O-loss channel forming In(OH)⁻ in DEA to gaseous InO(OH) by r2SCAN-D4//ωB97X-D3(BJ) (remark: not checked against measurements) => thermodynamic threshold (T = 0 K) 2.33 eV
the gas-phase dissociative electron attachment e⁻ + In(SH)3 → In(SH)2⁻ + SH by PBE0-D3(BJ)//ωB97X-D3(BJ) (remark: not checked against measurements) => thermodynamic threshold (T = 0 K) 0.47 eV
Cl-loss channel forming InCl(AsH<sub>3</sub>)⁻ in DEA to gaseous InCl<sub>2</sub>(AsH<sub>3</sub>) by B2GP-PLYP-D3(BJ)//ωB97X-D3(BJ) (remark: not checked against measurements) => thermodynamic threshold (T = 0 K) 1.56 eV
gas-phase dissociative ionization e⁻ + Rh(MeCp)(C2H4)2 → Rh(MeCp)(C2H4) + C2H4⁺ + 2 e⁻ by B2GP-PLYP-D3(BJ)//ωB97X-D3(BJ) (remark: not checked against measurements) => thermodynamic threshold (T = 0 K) 12.11 eV
gas-phase electron-impact dissociative ionization RuBr<sub>2</sub>(CO)<sub>3</sub> + e⁻ → CO⁺ + RuBr<sub>2</sub>(CO)<sub>2</sub> + 2e⁻ by B2GP-PLYP-D3(BJ)//ωB97X-D3(BJ) (remark: not checked against measurements) => thermodynamic threshold (T = 0 K) 15.44 eV
gas-phase dissociative ionization e⁻ + GaMe(SMe) → GaMe + SMe⁺ + 2 e⁻ by CCSD(T)//ωB97X-D3(BJ) (remark: not checked against measurements) => thermodynamic threshold (T = 0 K) 11.00 eV
the gas-phase dissociative ionization e⁻ + MoO2Cl2(NMe3) → MoO2Cl(NMe3) + Cl⁺ + 2 e⁻ by r2SCAN-D4//ωB97X-D3(BJ) (remark: not checked against measurements) => thermodynamic threshold (T = 0 K) 16.58 eV
the gas-phase ion-pair formation e⁻ + GeMe3Et → GeMe2Et⁺ + CH3⁻ + e⁻ by B2GP-PLYP-D3(BJ)//ωB97X-D3(BJ) (remark: not checked against measurements) => thermodynamic threshold (T = 0 K) 9.61 eV
gas-phase dissociative ionization e⁻ + GeF(dmamp) → Ge(dmamp) + F⁺ + 2 e⁻, dmamp: 1-dimethylamino-2-methyl-2-propoxo by r2SCAN-D4//ωB97X-D3(BJ) (remark: not checked against measurements) => thermodynamic threshold (T = 0 K) 23.22 eV
the gas-phase dissociative ionization e⁻ + GaMe2I → GaMeI⁺ + CH3 + 2 e⁻ by ωB97M-V//ωB97X-D3(BJ) (remark: not checked against measurements) => thermodynamic threshold (T = 0 K) 9.84 eV
gas-phase ion-pair formation e⁻ + Pd(acac)2 → Pd(acac)⁺ + acac⁻ + e⁻, acac: acetylacetonato by B2GP-PLYP-D3(BJ)//ωB97X-D3(BJ) (remark: not checked against measurements) => thermodynamic threshold (T = 0 K) 8.31 eV
gas-phase dissociative electron attachment e⁻ + SbEt → Sb⁻ + C2H5 by ωB97M-V//ωB97X-D3(BJ) (remark: not checked against measurements) => thermodynamic threshold (T = 0 K) 0.87 eV
gas-phase dissociative ionization e⁻ + BH3(thf) → BH2(thf)⁺ + H + 2 e⁻, thf: tetrahydrofuran by B2GP-PLYP-D3(BJ)//ωB97X-D3(BJ) (remark: not checked against measurements) => thermodynamic threshold (T = 0 K) 8.81 eV
Ni⁺ + Cl + 2e⁻ channel of gas-phase NiCl electron ionization by PBE0-D3(BJ)//ωB97X-D3(BJ) (remark: not checked against measurements; the double hybrid and the other functionals disagree) => thermodynamic threshold (T = 0 K) 11.58 eV
the gas-phase dissociative ionization e⁻ + Ni(CO)2(PMe3) → Ni(CO)(PMe3) + CO⁺ + 2 e⁻ by ωB97M-V//ωB97X-D3(BJ) (remark: not checked against measurements) => thermodynamic threshold (T = 0 K) 15.57 eV
AlHCl⁺ formation from gas-phase AlHFCl (e⁻ + AlHFCl → AlHCl⁺ + F + 2e⁻) by ωB97M-V//ωB97X-D3(BJ) (remark: not checked against measurements) => thermodynamic threshold (T = 0 K) 14.06 eV